gallium sulfide GaS (space group P6̄m2), isolated sheet, 4-layer-thick film by SevenNet-0+D3(BJ) (machine-learned potential) -> cleavage energy 0.3 J/m²
WVS4 (space group Pmmn), sheet, 1 layer by MACE-MPA-0 (machine-learned potential) (remark: doubtful: it includes the strain energy of another functional's geometry) -> cleavage energy -0.2 J/m²